Compound & Space group & Case & experimental value & Method & B0 [GPa] \\
\hline
MnRh2Lu intermetallic & Fm-3m & on the lattice of MnRh2Ti & - & PET-OMat-S (machine-learned potential) & 266 \\
gallium aluminum nitride GaAlN2 & P4/mmm & on the lattice of ScAlN2 & - & PET-OMat-S (machine-learned potential) & 131 \\
molybdenum niobium nitride MoNbN2 & P321 & - & - & MACE-MPA-0 (machine-learned potential) & 314 \\
In4P2AsN & R3m & - & - & GFN1-xTB (tight binding) & 61 \\
lead zirconium niobium oxide Pb2ZrNbO6 & R3m & - & - & MACE-MPA-0 (machine-learned potential) & 113 \\
In4PSb3 & P-4m2 & - & - & SevenNet-l3i5 (machine-learned potential) & 41 \\
Hf4TiO10 & C2/m & - & - & MACE-MPA-0 (machine-learned potential) & 247 \\
tungsten palladium germanide WPdGe2 & P21 & - & - & PET-OMat-S (machine-learned potential) & 152 \\
TaSi2C3 & P3m1 & - & - & MACE-MPA-0 (machine-learned potential) & 180 \\
lithium zinc phosphide LiZnP & F-43m & - & - & rSCAN & 71 \\
gallium aluminum nitride Ga5AlN6 & R3 & - & - & PET-OMat-S (machine-learned potential) & 172 \\
aluminum molybdenum nitride AlMoN2 & P-3m1 & - & - & revPBE & 277 \\
cubic BaSnO3 & - & - & bulk modulus 146 GPa (cubic, ceramic) & DFT (LDA) & 166 \\
FeCo2Ni intermetallic & P-6m2 & - & - & EAM (force field) & 166 \\
Cd6S4SeTe & P3m1 & - & - & Stillinger-Weber (force field) & 57 \\
cadmium mercury sulfide Cd4HgS5 & Imm2 & - & - & DFT (LDA) & 64 \\